DFT results

r2SCAN meta-GGA gives the orthorhombic La2CuGe6(110) surface [Amm2] a vacuum work function of 3.58 eV.

r2SCAN meta-GGA gives the orthorhombic ZrNi2Rh(010) surface [Cmcm] a vacuum work function of 4.89 eV.

r2SCAN meta-GGA predicts that the (210) surface of Co2Ge [Pnma] has a vacuum work function of 4.72 eV.

r2SCAN meta-GGA gives the hexagonal MoNiP(20-21) surface [P-62m] (ISPIN = 1) a vacuum work function of 4.46 eV.

DFT-LDA predicts that the B20 PtAl(210) surface [P2_13] has a vacuum work function of 4.72 eV.

r2SCAN meta-GGA predicts that the orthorhombic Ni2N(101) surface [Pnnm] has a vacuum work function of 4.93 eV.

DFT (PBEsol) predicts that the orthorhombic Ti3CuO(010) surface [Cmcm] has a vacuum work function of 3.88 eV.

r2SCAN meta-GGA predicts that the tetragonal Pd4Se(201) surface [P-42_1c] has a vacuum work function of 4.85 eV.

r2SCAN meta-GGA gives the orthorhombic Y3Ni2Ga9(001) surface [Immm] (ISPIN = 1) a vacuum work function of 3.59 eV.

r2SCAN+rVV10 gives the (100) surface of Y4GeS3 [I4/mmm] a vacuum work function of 2.78 eV.

r2SCAN meta-GGA predicts that the orthorhombic LaMn2PN(132) surface [Cmcm] has a vacuum work function of 3.04 eV.

r2SCAN meta-GGA predicts that the (101) surface of Nb2N3 [Pnma] has a vacuum work function of 5.13 eV.

r2SCAN meta-GGA gives the A15 Zr3Au(210) surface [Pm-3n] a vacuum work function of 3.69 eV.

r2SCAN meta-GGA predicts that the γ′-Fe3PtN(110) surface has a vacuum work function of 3.77 eV.

DFT (PBEsol) gives the (10-11) surface of Li2Cu3Ga [R-3m] a vacuum work function of 3.39 eV.

r2SCAN meta-GGA predicts that the monoclinic Ni13Ga9(110) surface [C2/m] (ISPIN = 1) has a vacuum work function of 4.48 eV.

DFT (PBEsol) gives the orthorhombic HfPtGe(101) surface [Pnma] a vacuum work function of 4.07 eV.

r2SCAN+rVV10 gives the monoclinic Y5HfN6(10-1) surface [C2/m] a vacuum work function of 1.90 eV.

r2SCAN meta-GGA gives the tetragonal SrCu2As2(103) surface [I4/mmm] a vacuum work function of 3.76 eV.

DFT-LDA gives the orthorhombic Zr3ZnO(130) surface [Cmcm] a vacuum work function of 3.98 eV.

DFT (PBEsol) gives the hexagonal Th5Tc3(11-22) surface [P6_3/mcm] a vacuum work function of 3.23 eV.

r2SCAN meta-GGA gives the (010) surface of Mg7Pd2Ga2 [C2/m] a vacuum work function of 3.37 eV.

r2SCAN meta-GGA gives the (041) surface of Ti2Be2Ga [Cmmm] a vacuum work function of 4.27 eV.

r2SCAN meta-GGA predicts that the monoclinic HfTi4N4(31-2) surface [C2/m] has a vacuum work function of 2.76 eV.